crystal	symmetry	case	method	remark	result
MgAl2O4 spinel	Fd-3m	Er on Al's site	r2SCAN with HSE06 band edges	-	only stable charge 0.00 e
SiO2 on strained Si0.75Ge0.25(001), lattice-matched in-plane to Si	-	Si dangling bond (backed by two Si and one Ge, a model of the Pb1 centre) near the interface, 1.0 Å into the Si0.75Ge0.25 from interface 1, total charge -1, reaction: Si-H → bare Si + H in a nearby bond	DFT-r2SCAN	one path at one site in one model; the products have a lower arrangement; only H's modes are counted; the same calculation in HSE06 missed its lab check	zero-point correction to the forward barrier (with hydrogen) -0.114 eV; zero-point correction to the forward barrier (with deuterium) -0.081 eV; zero-point correction to the reverse barrier (with hydrogen) -0.064 eV; zero-point correction to the reverse barrier (with deuterium) -0.045 eV; zero-point correction to the reaction energy (with hydrogen) -0.050 eV; zero-point correction to the reaction energy (with deuterium) -0.036 eV
one extra Sn atom in amorphous SiC:H containing 42% H	-	averaged over the lowest-energy site in each cell	DFT-r2SCAN	not checked against measurements; the glass is a bond-switching model; inside a band	transition level above valence band (+2/+1) -0.10 eV
CH3OH* → CH2OH* + H* on Ir(111) precovered with 2.9 CH2CHCH2/nm²	-	in-plane cell area 1.03 nm²	optB88-vdW//rev-vdW-DF2	not checked against measurements	reaction energy (each species adsorbed separately) 0.04 eV
α-cristobalite SiO2(101) with 4.9 single silanols per nm²	-	band of the rock of CH3 bonded to Si (mixed with the antisymmetric Si-C stretch of CH3 bonded to Si; the 2nd highest in wavenumber of 3 such; 2 modes per cell) at the reacting site before the step O-SiMe3* + Sn(NMe2)4 → O-Sn(NMe2)3* + SiMe3(NMe2) (earlier: SiMe3(NMe2) binds at O-H and loses NMe2 as HNMe2), 1.6 nm² cell	DFT-PBEsol	not checked against measurements	infrared intensity (per cell, field normal to the surface) 0.2 km/mol
O_i near the a-Al2O3/a-In3GaZn2O8 interface	-	located 2.4 Å from interface 1 within a-In3GaZn2O8, at q = +2 bonded to 2 Ga + 1 O, at q = -2 bonded to 2 Ga + 1 Zn	DFT-HSE06	one site in one model; the defect moves or rebonds away from this site	net spin moment (charge state 0) 0.00 μB; length of the O atom's shortest bond, to Ga (charge state 0) 1.794 Å; intrinsic atomic orbital (IAO) charge of the O atom (charge state 0) -0.89 e
β-silicon nitride	P63/m	magnesium at the silicon position adjacent to titanium at the silicon position, total spin moment of 1 μB in the +1 charge state and 0 μB in the 0 charge state	HSE06 + one-dimensional multiphonon theory	from an extrapolated curve; such values missed their lab check badly, and real capture can be far faster	direct multiphonon capture cross-section at 300 K (hole capture at charge 0) 6.2e-15 cm²; direct multiphonon capture cross-section at 150 K (hole capture at charge 0) 7.1e-15 cm²; direct multiphonon capture cross-section at 450 K (hole capture at charge 0) 6.8e-15 cm²; direct multiphonon capture coefficient at 300 K (hole capture at charge 0) 7.2e-08 cm³/s; activation energy of the capture cross-section near 300 K (hole capture at charge 0) 0.00 eV
reaction Ru(Me-amd)2(CO)* → Ru(Me-amd)(CO)* + Me-amd* on Al/Ru-terminated RuAl(110)	-	Me-amd: N,N'-dimethylacetamidinate	RPBE//rev-vdW-DF2	this method puts whole depositions too far uphill	reaction energy (each species adsorbed separately) -0.71 eV
otherwise H-terminated Si(110)	-	band of the bend of SiH bonded to Ge and two Si (mixed with the bend of SiH bonded to three Si; 3 modes per cell) beside the reacting site before the step SiH2Cl2(g) → SiHCl2* + H* (at two bonded surface atoms (bare Ge and bare Ge)), in-plane cell area of 1.3 nm²	DFT-PBEsol	-	harmonic wavenumber (intensity-weighted mean) 590 cm-1
bare Cu2O(111) surface	-	C atom (bonded to H, O and 2 C) of intact adsorbed iPrOH, coverage = 0.81/nm2	PBEsol ΔSCF on r2SCAN+rVV10 geometries	not checked against measurements; another termination may be more stable; the surface is metastable, as it has a lower form; includes a rearrangement of the slab; less sure, as electrons probably drifted into a level that the hole pulls down	core-level C 1s binding-energy shift (relative to C bonded to H, O and 2 C in gaseous iPrOH) -0.09 eV
reactant complex of the gas-phase oxygen transfer IrCp + N2O → IrOCp + N2	-	triplet multiplicity	ωB97X-D3(BJ)	-	N-O distance (bond that the reaction breaks) 1.21 Å; N-O Mayer bond order (bond that the reaction breaks) 1.68; Ir-O distance (bond that the reaction forms) 4.10 Å; Ir-O Mayer bond order (bond that the reaction forms) 0.08
amorphous In-Ga-Zn-O (In:Ga:Zn = 3:1:1)	-	O atom (bonded to 3 In; 3.30 Å from the defect) at an O vacancy (charge 0; the missing O was bonded to 1 In and 2 Ga; nearest metals In at 1.4 Å, Ga at 1.8 Å, Ga at 2.3 Å, In at 3.5 Å and In at 3.5 Å)	HSE06 on r2SCAN geometries	such values missed their lab check; a learned potential made the glass; it may ionize in a larger cell	quadrupole coupling C_Q of ¹⁷O 3.95 MHz
the aqueous cleavage of the Si-N bond of Si(NHSiH3)2(NH2)-NH2 (a cluster model of silicon nitride) by OH⁻ with N(CH3)4⁺	-	3 further explicit waters, etchant at 1 mol/L, its parts already together, associative path	ωB97M-V/SMD//B3LYP-D4	this method missed its lab check	electronic energy of the reactant complex relative to the separated reactants -43.8 kJ/mol; electronic energy of the first transition state relative to the separated reactants (Si-O forms) -19.0 kJ/mol; electronic energy of the first intermediate relative to the separated reactants (adduct) -54.0 kJ/mol; electronic energy of the second transition state relative to the separated reactants (H transfer) -42.1 kJ/mol; electronic energy of the second intermediate relative to the separated reactants (adduct) -75.0 kJ/mol; electronic energy of the third transition state relative to the separated reactants (Si-N breaks) -61.6 kJ/mol
In2O3 glass	-	reaction In-O + HCl → In-Cl + H-O of one molecule with one In-O bond, at one representative 2.27 Å In–O bond, attacked In coordinated by 5 O, leaving O by 4 In at 89°, 92° and 115° to that bond	PBE0-D3(BJ) on r2SCAN+rVV10 geometries	the same calculation in r2SCAN+rVV10 missed its lab check on reaction energies; a learned potential made the glass; other bonds change too; the search is unsure in glasses with a metal; the molecule falls apart with no barrier	reaction energy (from the free gas and the empty glass, negative if favourable) 0.83 eV
hexagonal gallium(III) nitride	-	iron at the gallium position adjacent to phosphorus at the nitrogen position, minimum-energy configuration at every charge state	DFT-HSE06	not checked against measurements	relaxation volume (charge +1, Fermi level at the valence band top) 13.2 Å³; relaxation volume (charge +1, Fermi level at the conduction band bottom) 19.3 Å³; slope of the formation energy with tensile biaxial strain in the (001) plane (charge +1, Fermi level at the valence band top) -371 meV/%; slope of the formation energy with tensile strain under uniaxial stress along [100] (charge +1, Fermi level at the valence band top) -126 meV/%
porous organosilicate glass (SiCOH) with two methyl groups to three Si (modelled as Si27C18O45H54)	-	reaction Si-O + H2S → Si-SH + H-O of one molecule with one Si-O bond, at one 1.63 Å bond picked for a low transition state, with the attacked Si bonded to 3 O and 1 C, and the leaving O to 2 Si at an angle of 144° to the bond, at the transition state	r2SCAN+rVV10	the glass is a bond-switching model	distance from the attacked Si to the leaving O 1.92 Å; distance from the attacked Si to the molecule's S 2.43 Å; distance from the molecule's S to the transferred H 2.00 Å; distance from the leaving O to the transferred H 1.01 Å